Simulation summary

TlAuI6 in P-1, No. 2 by hybrid DFT (HSE06) => theoretical smallest direct band-gap energy Eg,dir 1.40 eV, theoretical band gap including spin-orbit coupling 1.10 eV, theoretical minimum vertical band gap in the presence of SOC 1.30 eV
BaMo2O2(P2O7)2 in P2_1/c, No. 14 by hybrid DFT (HSE06) => theoretical smallest direct band-gap energy Eg,dir 3.40 eV
Na3H2F in P-3m1, No. 164 by hybrid DFT (HSE06) => theoretical smallest direct band-gap energy Eg,dir 5.93 eV, theoretical band gap including spin-orbit coupling 4.79 eV
RbKPuF6 in P-31c, No. 163 by hybrid DFT (HSE06) => theoretical smallest direct band-gap energy Eg,dir 4.00 eV
LaAg2BiS4 in P2/m by hybrid DFT (HSE06) => theoretical smallest direct band-gap energy Eg,dir 1.81 eV, theoretical band gap including spin-orbit coupling 1.04 eV, theoretical minimum vertical band gap in the presence of SOC 1.56 eV
RbCuNpS3 in Cmcm, No. 63 by hybrid DFT (HSE06) => theoretical smallest direct band-gap energy Eg,dir 2.02 eV
Tl2VF5 in C2/c by r2SCAN+U => theoretical smallest direct band-gap energy Eg,dir 1.90 eV, theoretical band gap including spin-orbit coupling 1.87 eV
Ba3La2Ti2Nb2O15 in P-3m1 by hybrid DFT (HSE06) => theoretical smallest direct band-gap energy Eg,dir 4.04 eV, theoretical band gap including spin-orbit coupling 4.02 eV
Ba2MnMoO6 in R-3m by hybrid DFT (HSE06) => theoretical smallest direct band-gap energy Eg,dir 1.90 eV
Ca5VO6 in C2/m by GW (G₀W₀@r2SCAN) => theoretical smallest direct band-gap energy Eg,dir 3.30 eV, theoretical band gap including spin-orbit coupling 3.27 eV, QP weight at the VBM 0.68, quasiparticle residue at the bottom of the conduction band 0.79
FrPdIO6 in P312, No. 149 by hybrid DFT (HSE06) => theoretical smallest direct band-gap energy Eg,dir 3.28 eV, theoretical band gap including spin-orbit coupling 3.22 eV, theoretical minimum vertical band gap in the presence of SOC 3.22 eV
Ba2HfIrO6 in R-3m, No. 166 by hybrid DFT (HSE06) => theoretical smallest direct band-gap energy Eg,dir 1.24 eV
BaYAuTe2S in Cmcm, No. 63 by hybrid DFT (HSE06) => theoretical smallest direct band-gap energy Eg,dir 1.69 eV, theoretical band gap including spin-orbit coupling 1.22 eV, theoretical minimum vertical band gap in the presence of SOC 1.58 eV
NiSnCl6 in P-31c, No. 163 by hybrid DFT (HSE06) => theoretical smallest direct band-gap energy Eg,dir 4.18 eV, theoretical band gap including spin-orbit coupling 4.17 eV
Hg2Sb3Br in C2/c by hybrid DFT (HSE06) => theoretical smallest direct band-gap energy Eg,dir 1.47 eV, theoretical band gap including spin-orbit coupling 1.22 eV, theoretical minimum vertical band gap in the presence of SOC 1.46 eV
Ca2CdNpO6 in R3 by hybrid DFT (HSE06) => theoretical smallest direct band-gap energy Eg,dir 3.93 eV
Y2Ge2O7 in P-1, No. 2 by DFT (r2SCAN) => theoretical smallest direct band-gap energy Eg,dir 4.42 eV
Cs2SrCaI6 in Fm-3m, No. 225 by hybrid DFT (HSE06) => theoretical smallest direct band-gap energy Eg,dir 4.73 eV, theoretical band gap including spin-orbit coupling 4.50 eV, theoretical minimum vertical band gap in the presence of SOC 4.50 eV
FeV4O12 in P1, No. 1 by hybrid DFT (HSE06) => theoretical smallest direct band-gap energy Eg,dir 2.74 eV
RbNa2PmI6 in R3 by hybrid DFT (HSE06) (remark: 4f levels left out) => theoretical smallest direct band-gap energy Eg,dir 4.40 eV, theoretical band gap including spin-orbit coupling 4.01 eV, theoretical minimum vertical band gap in the presence of SOC 4.07 eV
KNaMgO2 in C2/c, No. 15 by DFT (r2SCAN) => theoretical smallest direct band-gap energy Eg,dir 3.36 eV
RbNaMgTe2 in I-4m2, No. 119 by hybrid DFT (HSE06) => theoretical smallest direct band-gap energy Eg,dir 2.75 eV, theoretical band gap including spin-orbit coupling 2.49 eV, theoretical minimum vertical band gap in the presence of SOC 2.54 eV
La(HSO4)3 in P6_3, No. 173 by DFT (r2SCAN) => theoretical smallest direct band-gap energy Eg,dir 5.21 eV
Rb3Au3Cl8 in C2/c, No. 15 by hybrid DFT (HSE06) => theoretical smallest direct band-gap energy Eg,dir 0.99 eV, theoretical band gap including spin-orbit coupling 0.95 eV, theoretical minimum vertical band gap in the presence of SOC 0.95 eV